Calculated properties

We ran AFQMC on cubic strontium dichloride and found that its cohesive energy (E<sub>coh</sub>) is 4.349 eV/atom. Measurements on it find a cohesive energy of 295.2 kcal/mol.

When K<sub>3</sub>HCl<sub>2</sub> (No. 164) is calculated with AFQMC, the cohesive energy (E<sub>coh</sub>) is 2.854 eV/atom.

When LiS (P-1) is calculated with AFQMC, the cohesive energy (E<sub>coh</sub>) is 3.443 eV/atom.

We ran AFQMC on BiSbSSe<sub>2</sub> (No. 156) and found that its cohesive energy (E<sub>coh</sub>) is 3.085 eV/atom.

We ran AFQMC on Ba<sub>2</sub>SeTe (No. 166) and found that its cohesive energy (E<sub>coh</sub>) is 4.418 eV/atom.

We ran AFQMC on SiSeS (P2/m) and found that its cohesive energy (E<sub>coh</sub>) is 3.992 eV/atom.

When AuHS (No. 39) is calculated with AFQMC, the cohesive energy (E<sub>coh</sub>) is 3.072 eV/atom.

We ran AFQMC on beryllium telluride (No. 164) and found that its cohesive energy (E<sub>coh</sub>) is 3.363 eV/atom. Experimentally, BeTe (F-43m) has a cohesive energy of 661 kJ/mol (heats of formation).

We ran AFQMC on CsRbCa<sub>2</sub>AsSb (No. 99) and found that its cohesive energy (E<sub>coh</sub>) is 2.768 eV/atom.

When silver selenogallate (No. 5) is calculated with AFQMC, the cohesive energy (E<sub>coh</sub>) is 3.260 eV/atom. As measured, AgGaSe2 (I-42d) has a cohesive energy of 3.651 eV per atom (mass spectrometry).

We ran AFQMC on SrMgS2 (P4/mmm) and found that its cohesive energy (E<sub>coh</sub>) is 4.214 eV/atom.

When lithium azide (No. 140) is calculated with AFQMC, the cohesive energy (E<sub>coh</sub>) is 4.002 eV/atom.